First-principles data

Calculations on a disordered solid solution of LaInxSc1−xO3 (x = 0.875) (space group Pnma) with r2SCAN meta-GGA yield a cell volume per atom of 14.0 Å³/atom.

With r2SCAN meta-GGA, we obtain for orthorhombic TiV2C(001) surface (space group Cmcm) (terminated by a half layer of V over V and, on the other side, terminated by a half layer of V over TiC) a γ_avg of 3.04 J/m² and an isotropic part of the mean tensile surface stress of 3.7 N/m.

Calculations on the (100) face of monoclinic MoO(HSO4)(SO4) (space group P2_1/c) (terminated by O over O and S, from the bulk band edges) with HSE06 hybrid DFT yield an E_vac − E_CBM of 5.40 eV.

With r2SCAN+rVV10, we obtain for orthorhombic CaLaSb4(110) surface (space group Cmmm) (terminated by CaSb2 over LaSb2) a WF of 3.70 eV.

With r2SCAN meta-GGA, we obtain for tetragonal Sr2Cu3O4Cl2(001) surface (space group I4/mmm) (terminated by a half layer of Cl over Sr) an isotropic surface stress f (tensile positive) of 0.2 N/m.

With r2SCAN meta-GGA, we obtain for monoclinic LaMg3Rh(10-1) surface (space group P2_1/m) (terminated by La over 2 Mg) a displacement of surface lanthanum atoms away from the middle of the slab of -0.11 Å.

With r2SCAN with HSE06 band edges, we obtain for a Sb_Ge center in CdGeP2 chalcopyrite a full width at half maximum of the emission band at 300 K for hole capture at charge 0 of 0.32 eV.

Calculations on monoclinic YAu3Si2(001) surface (space group C2/m) (terminated by Au over Au and Si) with r2SCAN meta-GGA yield a surface formation energy of 0.86 J/m².

With r2SCAN meta-GGA, we obtain for a neutral v_Sc center in monoclinic Sc4MgO (space group C2/c) (8f site at (0.11, 0.07, 0.94), Sc-rich conditions) an unrelaxed E_form of 1.94 eV and a ΔM_tot of -3.4 Bohr magnetons.

Calculations on L12 Fe3Pt(111) surface (space group Pm-3m) (terminated by Fe3Pt over Fe3Pt) with r2SCAN meta-GGA yield a surface formation energy of 2.09 J/m².

Calculations on a Ho_Sr center in tetragonal double perovskite Sr2GaSbO6 with HSE06 hybrid DFT (remark: 4f levels left out) yield a charge-state transition level (+1/0) referenced to the VBM of 3.22 eV and a charge-state transition level (+1/0) under the CBM of 0.01 eV.

With r2SCAN with HSE06 band edges, we obtain for a La_Sr center in orthorhombic Sr2ScGaS5 (space group Cmc2_1) (Wyckoff position 4a at (0, 0.13, 0.36), chemical potentials most favourable to the defect) (remark: further charges may be stable) a defect formation energy at the valence band maximum (q = +1) of -2.00 eV and a defect formation energy at the valence band maximum (q = 0) of 0.80 eV.

Calculations on Zr on Sc's site in Sc2Mo3O12 (space group Pbcn) (in the growth that favours it most) with r2SCAN with HSE06 band edges (remark: further charges may be stable) yield a defect formation energy at mid-gap of -0.72 eV.

With r2SCAN+rVV10, we obtain for monoclinic Cd2ZnTe3(101) surface (space group Cc) (terminated by Te over Cd2ZnTe, from the bulk band edges) an E_vac − E_VBM of 5.45 eV.

With r2SCAN meta-GGA, we obtain for a disordered solid solution of Ta1−xMox (x = 0.75) (space group Im-3m) a mean nearest-neighbour Ta–Ta distance of 2.82 Å, an average Ta–Mo nearest-neighbor distance of 2.77 Å and a mean nearest-neighbour Mo–Mo distance of 2.75 Å.

Calculations on tetragonal RbCaFe4As4(001) surface (space group P4/mmm) (terminated by a half layer of Rb over As) with r2SCAN meta-GGA yield a WF of 0.96 eV.